DFT results

| Compound | Space group | System | Theory | Remark | net spin moment [μB per atom] | experiment |
|---|---|---|---|---|---|---|
| L10 FeNi | P4/mmm | at 4 GPa | DFT (PBEsol) | - | 1.5 | Fe0.5Ni0.5 (alloy, Fm-3m) at ambient pressure: saturation moment per atom 1.56 μB (single crystal, 300 K, disordered, volume magnetization) |
| Co3Cu3Al2 | Amm2 | - | vdW-DF2 | - | 0.3 | - |
| HfVSn2S8 | P3m1 | +1% biaxial strain in the (0001) plane | MVS | - | 0.1 | - |
| Fe3CoPt2 | C2/m | - | rVV10 | - | 1.7 | - |
| MnCu3Zn4 | P4/mmm | - | TPSS | - | 0.1 | - |
| Mn3O | P6322 | - | DFT (PBEsol) | not the ground state | 0.9 | - |
| Fe7InCN | P42/mmc | - | r2SCAN meta-GGA | - | 1.7 | - |
| BaMn2Ge2 | I4/mmm | +2% biaxial strain in the (001) plane, other dimensions held | DFT (PBEsol) | - | 0.9 | - |